Computed values

Calculations on the Σ9(221)[1-10] STGB in CsCl-type RuAl with Si substituted for Ru (solute concentration per unit boundary area: 3.75 nm⁻²) with LAK + Landauer transport (remark: the same calculation in r2SCAN missed its lab check on pure metals' clean boundaries; may not be converged) yield a solute-induced increase in specific grain boundary resistance of 1.17 fΩ m², a RA of 2.07 fΩ m², an average reflection probability R of 74.0 % and a Landauer G/A of 0.3576 ×10¹⁵ S/m². Calculations on the recoil ejection of Si(OH) from the surface of Si(100)-(2×1), with one OH and one H on each dimer, and every OH on the same side of the row (kick along the outward normal to the group Si(OH) as a whole, which has 3 Si-Si bonds to the surface and whose Si lies 2.04 Å below the highest atom, 1.18 nm² cell at 0 K) with r²SCAN molecular dynamics (remark: not checked against measurements) yield an outward translational energy of desorbed Si(OH) (estimated, 8.674 eV recoil) of 0.40 eV and an outward translational energy of desorbed Si(OH) (estimated, 9.151 eV recoil) of 0.90 eV. Calculations on the Ge vacancy (V_Ge) in hexagonal germania (charge -3, spin 1/2, about C1 symmetry, nucleus: Ge with 4 O at 1.73 to 1.74 Å, 4.46 Å from the atom with the most spin) with DD-PBE0 on HSE06 geometries (remark: this charge is never the stable one) yield a germanium-73 quadrupole coupling constant (QCC) of 7.19 MHz and a site spin magnetisation (Voronoi-cell integration) of -0.001 electrons. With RPBE ΔSCF on r²SCAN+rVV10 geometries, we obtain for a Pt atom (bonded to 4 C, and to Si of the surface) of intact adsorbed Pt(MeCp)Me3 on bare NiSi(010), in the setting Pnma, whose b is the shortest axis (coverage 0.89 per nm²) (remark: its lab check passed, but had no case like this; the thin slab distorts; the surface is metastable, as it has a lower form; partly dissociated, with a bond stretched by over 18%; its calibration, in a metal, may not carry over; at best metastable, as a reacted form is lower; less sure for a transition metal in a compound) a Pt 4f7/2 core-level binding energy relative to E_F (calibrated against one experimental peak) of 72.83 eV.